Simulation summary

Compound	System	Method	Remark	Result
(B, F) co-doped rutile TiO2 with 1 B replacing Ti and 1 F replacing O in 16 formula units	lowest-energy configuration in the search, zero-stress geometry, symmetry P1, a ≤ b along the parent rutile axes	r2SCAN+rVV10	not checked against measurements; the rutile cell can't hold a distortion that may lower it; undoped rutile TiO2 comes out much too soft; includes local shifts around the defects	mean polar displacement of Ti along a 0.004 Å; mean polar displacement of Ti along b 0.027 Å; mean polar displacement of Ti along c 0.017 Å
the aqueous cleavage of the Si-H bond of Si(GeH3)3-H (a cluster model of SiGe) by acid hydrolysis with H3O⁺	3 further explicit waters, etchant at 1 mol/L, direct path with no adduct	ωB97M-V/SMD//B3LYP-D4	this method missed its lab check; probably too high, as the hydronium must stay beside the bond	electronic energy of the reactant complex relative to the separated reactants -29.2 kJ/mol; electronic energy of the transition state relative to the separated reactants (Si-O forms, Si-H breaks and 3 H transfers) 85.5 kJ/mol; electronic energy of the product complex relative to the separated reactants -40.5 kJ/mol